Q: What does MACE-MPA-0 (machine-learned potential) give for Cs$_4$BeP$_2$ (R$\bar{3}$m, #166)?
A: The shear modulus (Hill average) is 3.78 GPa, the Young's modulus (Hill average) is 10.45 GPa, the elastic constant C11 is 21.89 GPa, the elastic constant C12 is 13.13 GPa, the elastic constant C13 is 7.51 GPa and the elastic constant C33 is 30.78 GPa.